| formula | symmetry | case | method | result | measured |
|---|---|---|---|---|---|
| copper magnesium tin sulfide | #111 | - | hybrid DFT (HSE06) | magnetic moment 0.00 μB per atom | - |
| IrSeBr | #12 | - | r²SCAN+rVV10 | density 8.57 g/cm³; cohesive energy 4.26 eV/atom | - |
| Cu2RbF7 | #65 | - | DFT (r2SCAN) | magnetic moment 0.00 μB per atom | - |
| TaAcMgRaO6 | #166 | - | DFT (r2SCAN) | volume 13.6 Å³ per atom | - |
| Fe2CuNa3O6 | #166 | - | r²SCAN+U | formation energy -1.57 eV per atom | - |
| MoZnN2 | #194 | - | DD-r²SCANH with spin-orbit coupling | calculated band gap 0.85 eV | - |
| SrGeO4H2 | #122 | - | DFT (r2SCAN) | formation energy -1.97 eV per atom | - |
| AlNi3Ti2 | #164 | - | DFT-PBE | shear modulus 53.7 GPa; Young's modulus 145 GPa | - |
| Y5CAs3 | #193 | - | DFT (r2SCAN) | magnetic moment 0.00 μB per atom | - |
| ordered Ac2Te2.5S0.5 | #11 | - | hybrid DFT (HSE06) | calculated band gap 1.09 eV | - |
| Co4LaKP4 | #123 | - | DFT (r2SCAN) | volume 16.9 Å³ per atom | - |
| HgCaBaAs2 | #119 | - | r²SCAN+rVV10 | volume 27.9 Å³ per atom | - |
| Li2BaGe2 | I4/mmm | - | DFT (r2SCAN) | density 4.24 g/cm³; energy above competing phases 49 meV/atom; cohesive energy 3.09 eV/atom; states at Fermi level 0.51 per eV per atom | - |
| Tc2SnO6 | #12 | - | r²SCAN linear response, mean field | mean-field Néel temperature by linear response 1331 K | - |
| zirconium disulphide | #164 | - | HSE06+D3 | calculated band gap 1.39 eV | band gap = 1.7 eV |
| Ti2GaNaO6 | #38 | no spin | DFT (r2SCAN) | volume 12.1 Å³ per atom | - |